[transition-state theory on RPBE//r²SCAN+rVV10] (2×1) phase of H-covered Ge(001), reaction Si3H8(g) + H* → Si2H5* + SiH4(g) (exchange with a surface group; the molecule's Si atom gives one of its own H atoms to the leaving group, and takes the surface's) at a surface Sn atom next to Ge, 2.56 nm² cell (remark: not checked against measurements; a lower path may exist): log10 of the gas-surface reaction rate in s⁻¹ per free site at a reactant gas pressure of 1 Torr and 300 °C = -16.7, log10 of the gas-surface reaction rate in s⁻¹ per free site at a reactant gas pressure of 1 Torr and 400 °C = -14.0, log10 of the gas-surface reaction rate in s⁻¹ per free site at a reactant gas pressure of 1 Torr and 500 °C = -11.9
[r2SCAN] amorphous 5:1:3 indium-gallium-zinc oxide, In atom (neighbours O at 2.03, 2.12, 2.20, 2.22 and 2.25 Å; nearest metal Zn at 3.14 Å; 2.03 Å from the defect) at an O vacancy with one H 2.4 Å away (charge 0; as H on metal; the missing O was bonded to 2 In, 1 Ga and 1 Zn; the metals nearest to the vacant site are In at 2.0 Å, In at 2.0 Å, In at 2.6 Å, In at 3.3 Å and Ga at 3.5 Å) (remark: not checked against measurements; a learned potential made the glass; the structure isn't a minimum in HSE06; it may ionize in a larger cell; this method's Ga and In couplings were 30 to 70% too small in two measured radicals; the isotropic part lacks core polarization; this form is never the stable one in HSE06): ¹¹⁵In isotropic hyperfine coupling constant = 933 MHz, ¹¹⁵In hyperfine interaction along the principal axis of weakest coupling = 899 MHz, principal ¹¹⁵In hyperfine coupling constant of intermediate magnitude = 903 MHz, largest-magnitude eigenvalue of the In-115 hyperfine matrix = 997 MHz